Compound  Space group  Functional  Remark  Result
cubic NaIn2GaF6  Fm-3m  HSE  -  calculated VBM–CBM gap 4.1 eV
rhombohedral Na3Tl3VBr8  R-3m  r2SCAN+U+rVV10 shifted to the HSE06 gap  -  zero-frequency electronic refractive index 1.91; clamped-ion dielectric permittivity ε(∞) 3.64; refractive index n (λ = 589 nm) 1.96; long-wavelength Δn 0.092; Δn(589 nm) 0.106; Abbe coefficient 22
La2Fe2C3  C2/m  r²SCAN  -  single-crystal elastic constant C11 183 GPa; single-crystal elastic constant C12 36.3 GPa; single-crystal elastic constant C13 61.3 GPa; single-crystal elastic constant C22 196 GPa; single-crystal elastic constant C23 84.2 GPa; single-crystal elastic constant C33 184 GPa
CoMn3(PO4)4  Pm  r2SCAN+U  -  conduction-band density-of-states effective mass 2.9 m_0; effective density of states in the conduction band at room temperature 1.3e+20 cm⁻³; energy offset of the next same-spin conduction band 0.50 eV; ΔE from CBM to opposite-spin CBM 0.76 eV; effective mass of a hole (m*h) 1.7 m_0; density-of-states mass md* for holes 1.6 m_0
monoclinic Gd6H2C3O  C2/m  r²SCAN  -  maximum ρλ over the transport axes 81.4 ×10⁻¹⁶ Ω m²; spin polarization of the current 80 %
orthorhombic V6WRu  Amm2  r²SCAN  -  density of states at the Fermi level 1.01 per eV per atom
monoclinic Co3Ni2Ir3  C2/m  r²SCAN  -  saturation magnetisation μ_0M_s 1.10 T; electron spin polarisation at εF -37 %
orthorhombic KCuPuTe3  Cmcm  r2SCAN+rVV10  -  c-axis hole effective mass 1.4 m_0; effective hole mass parallel to a 1.7 m_0
monoclinic FeIr3  C2/m  r²SCAN  -  average QTAIM charge of Fe 0.79 e; average QTAIM charge of Ir -0.26 e
cubic FrPdF3  Pm-3m  r²SCAN  -  volume per atom 17 Å³/atom
triclinic MnTi5Se10  P-1  HSE  -  calculated VBM–CBM gap 0.3 eV
rhombohedral Li3CeS3  R-3  r²SCAN  -  Ce 5d orbital occupancy per atom 1.8; Ce 4f orbital occupancy per atom 1.2; occupied Ce 4f band centre relative to the VBM -0.35 eV; S 3p orbital occupancy per atom 5.0; occupied S 3p band centre relative to the VBM -3.21 eV
tetragonal Ti2Ni2Ir2ZnAl  P-4m2  r²SCAN  metallic, and in good metals electrons carry most of the heat  B/G 2.88; longitudinal wave velocity 5.36 km s⁻¹; transverse sound velocity 2.61 km s⁻¹; average sound velocity 2.93 km s⁻¹; Debye temperature TD 368 K; lower limit of lattice thermal conductivity 1.0 W m⁻¹ K⁻¹
tetragonal Mn2Co4Zn2C  I4/mmm  r²SCAN  -  Drude plasma frequency 3.52 eV; vF,rms 3.26 ×10⁵ m/s; resistivity–mean free path product (ρλ) 15.1 ×10⁻¹⁶ Ω m²; lowest Drude plasma frequency 3.13 eV; maximum Drude plasma frequency 3.69 eV; figure of merit ρλ along the optimal transport axis 14.2 ×10⁻¹⁶ Ω m²
orthorhombic Hf3Cu8  Pnma  r²SCAN  -  ε1 at 633 nm -7.2; imaginary relative permittivity (2nk) at 633 nm 20
rhombohedral Ta2Nb3Ru3  R3m  r²SCAN  -  absorption cross section per unit volume of a small sphere in water from 400 to 700 nm 8.1 μm²/μm³; absorption cross section per unit volume of a small sphere in water from 700 to 1350 nm 2.7 μm²/μm³